1. RuCu3Al8 in Pm-3m: r²SCAN+SOC density of states within about 0.4 eV of the Fermi level 0.400 states/eV per atom
2. monoclinic Zn6AuCuIr4 in C2/m: r2SCAN density of states within about 0.4 eV of the Fermi level 0.221 states/eV per atom, shear modulus (Hill average) 77.91 GPa, Young's modulus (Hill average) 206.2 GPa, energy of mixing from Ir2AuZn3 and Ir2CuZn3 in the Cmmm structure 3.680 meV/atom, Poisson's ratio (Hill average) 0.324, longitudinal speed of sound in a polycrystal 4.560 km/s
3. hexagonal Al7Cu2Ag5 in P-6m2, silicon substituting for aluminum (site 1 of 4), dopant: Si, 14.3%: LDA (remark: doubtful: the cells may differ in a second way, such as a distortion that only some of them made, so their differences needn't come from the stated change) density of states within about 0.4 eV of the Fermi level 0.263 states/eV per atom
4. monoclinic Ni4CoFe in Pm: BEEF-vdW density of states within about 0.4 eV of the Fermi level 0.964 states/eV per atom, spin polarisation near the Fermi level -63.53 %, largest spin moment on one atom 2.724 μB
5. tetragonal W2B in I4/mcm, strontium substituting for tungsten, 1/16 substitution: OFR2 density of states within about 0.4 eV of the Fermi level 0.506 states/eV per atom
6. orthorhombic ZnAu8Hf2 in Immm: r²SCAN+SOC density of states within about 0.4 eV of the Fermi level 0.297 states/eV per atom
7. tetragonal Ni4ScAs2 in P4_2/mnm: OFR2 density of states within about 0.4 eV of the Fermi level 0.739 states/eV per atom
8. cubic AlNiRh2 in Fm-3m, copper substituting for nickel, 1/8 substitution: r2SCAN density of states within about 0.4 eV of the Fermi level 0.643 states/eV per atom, spin polarisation near the Fermi level -62.53 %, net spin moment of the cell 15.29 μB, largest spin moment on one atom 1.132 μB